## amorphous Co–B–P alloy (71 at.% Co, 9 at.% B and 20 at.% P)
r²SCAN results
remark: a learned potential made the glass
density ρ: 7.82 g cm⁻³

## a-Zn₁₇.₅Sn₁₃.₈W₅.₉O₆₂.₈
r2SCAN+rVV10 results
remark: a learned potential made the glass
density ρ: 6.381 g cm⁻³
tensile modulus: 98.950 GPa
⟨CN_cation⟩: 5.066
mean bond length ⟨d⟩: 2.000 angstrom
formation energy E_f: -1.810 eV per atom

## a-In₂₉Sn₉.₂O₆₁.₈
r2SCAN+rVV10 results
remark: a learned potential made the glass
density ρ: 6.779 g cm⁻³
tensile modulus: 106.120 GPa
⟨CN_cation⟩: 5.659
mean bond length ⟨d⟩: 2.135 angstrom
formation energy E_f: -1.774 eV per atom

## a-Si₃₅.₈Sr₆.₈O₁₅.₅N₄₁.₉
r2SCAN+rVV10 results
remark: a learned potential made the glass
Cahill-Pohl minimum thermal conductivity at 300 K: 1.3 W/m-K
glass-limit thermal conductivity from Cahill's formula for T ≫ Θ_D: 1.6 W/m-K
longitudinal sound velocity: 7.50 km s⁻¹
transverse sound velocity: 4.29 km s⁻¹

## a-Zr₂Al₂O₇, As_Al, site-averaged
HSE06 results
remark: this method missed its lab check; a learned potential made the glass
vertical transition level (+1 → +2) relative to the valence band maximum: 0.75 eV
E_CBM − ε_vert(+1→+2): 4.52 eV
vertical transition level (+1 → 0) relative to the valence band maximum: 3.81 eV
E_CBM − ε_vert(+1→0): 1.47 eV
vertical transition level (0 → +1) relative to the valence band maximum: 0.13 eV
E_CBM − ε_vert(0→+1): 5.14 eV

## a-Nb₁₉.₂La₁₀.₉Ti₁.₉O₆₈.₁
r²SCAN results
remark: a learned potential made the glass
low-frequency dielectric constant: 21.229

## amorphous Ge42As27Se31
r2SCAN+rVV10 results
remark: a learned potential made the glass; this method failed its lab check; its conductivities tend to be low
κ_AF at 600 K: 0.211 W/m-K

## a-SiSbSe (atomic ratio Si:Sb:Se = 15:30:55)
r2SCAN+rVV10 results
remark: a learned potential made the glass; this method failed its lab check; its conductivities tend to be low
κ_AF at 600 K: 0.141 W/m-K

## a-SbTe (atomic ratio Sb:Te = 49:51)
r2SCAN+rVV10 results
remark: a learned potential made the glass
harmonic c_V at 100 K: 0.170 kJ/(kg K)
harmonic c_V at 150 K: 0.185 kJ/(kg K)
harmonic c_V at 200 K: 0.191 kJ/(kg K)
harmonic c_V at 250 K: 0.194 kJ/(kg K)
harmonic c_V at 300 K: 0.196 kJ/(kg K)
harmonic c_V at 400 K: 0.198 kJ/(kg K)

## a-SiC:H (31 at.% Si, 31 at.% C and 38 at.% H, density 1.929 g/cm³)
r2SCAN with HSE06's shift results
remark: a learned potential made the glass; this method failed a lab check: refractive index
refractive index n at λ = 633 nm: 2.174

## a-Si₂₅.₇Na₁₁.₉B₂O₆₀.₄
r2SCAN+rVV10 results
remark: a learned potential made the glass
density ρ: 2.40 g cm⁻³

## amorphous C93H7 at 2.408 g/cm³
r2SCAN+rVV10 results
remark: a learned potential made the glass; this method failed its lab check; its conductivities tend to be low
κ_AF at 100 K: 0.441 W/m-K
κ_AF at 150 K: 0.814 W/m-K
κ_AF at 200 K: 1.19 W/m-K
κ_AF at 250 K: 1.53 W/m-K
κ_AF at 400 K: 2.28 W/m-K
κ_AF at 500 K: 2.59 W/m-K

## a-SiC₁.₃₈₁ (density 2.582 g/cm³)
r2SCAN with HSE06's shift results
remark: a learned potential made the glass; this method failed a lab check: refractive index
refractive index n at λ = 633 nm: 2.841

## amorphous FeNbCrSc alloy (atomic ratio Fe:Nb:Cr:Sc = 58:20:11:11)
r²SCAN results
remark: a learned potential made the glass
harmonic c_V at 500 K: 0.396 kJ/(kg K)
harmonic c_V at 600 K: 0.399 kJ/(kg K)

## a-SbTeSe (atomic ratio Sb:Te:Se = 47:24:29)
r2SCAN+rVV10 results
remark: a learned potential made the glass
mean Z*_Sb: 2.71 e
mean Z*_Se: -2.57 e
mean Z*_Te: -2.16 e

## amorphous Ge35Sb21S31Te13
r2SCAN+rVV10 results
remark: a learned potential made the glass; this method failed its lab check; its conductivities tend to be low
κ_AF at 600 K: 0.180 W/m-K

## amorphous In61Ga39 oxide
r2SCAN+rVV10 results
remark: a learned potential made the glass; this method failed its lab check; its conductivities tend to be low
κ_AF at 600 K: 0.905 W/m-K

## a-Hf₂₄.₇Si₃Zr₃Ta₂.₃O₆₇.₁
r2SCAN+rVV10 results
remark: a learned potential made the glass; this method failed its lab check; its conductivities tend to be low
κ_AF at 300 K: 0.809 W/m-K
thermal diffusivity α at 300 K: 0.324 mm²/s

## amorphous Hf76La19Si5 oxide
r2SCAN+rVV10 results
remark: a learned potential made the glass
high-frequency dielectric constant: 4.28
ε_s: 21.2

## a-Ga₁₆.₉Zn₁₆.₉In₉.₅O₅₆.₆
r2SCAN+rVV10 results
remark: a learned potential made the glass
harmonic c_V at 500 K: 0.525 kJ/(kg K)
harmonic c_V at 600 K: 0.541 kJ/(kg K)

## a-GeSiTeSe (atomic ratio Ge:Si:Te:Se = 40:14:21.6:24.4)
HSE06 results
remark: a learned potential made the glass
calculated bandgap without tail states: 1.595 eV

## a-Si₂₆.₁Al₇.₆Zr₄.₂O₄₂.₉N₁₉.₃
r2SCAN+rVV10 results
remark: a learned potential made the glass
harmonic c_V at 500 K: 0.876 kJ/(kg K)
harmonic c_V at 600 K: 0.931 kJ/(kg K)

## amorphous Ge89Ti11 oxide
r2SCAN+rVV10 results
remark: a learned potential made the glass
density ρ: 3.61 g cm⁻³

## a-Sn₂₇In₇.₆O₆₅.₄
r2SCAN+rVV10 results
remark: a learned potential made the glass
density ρ: 6.495 g cm⁻³
tensile modulus: 116.445 GPa
⟨CN_cation⟩: 5.794
mean bond length ⟨d⟩: 2.085 angstrom
formation energy E_f: -1.734 eV per atom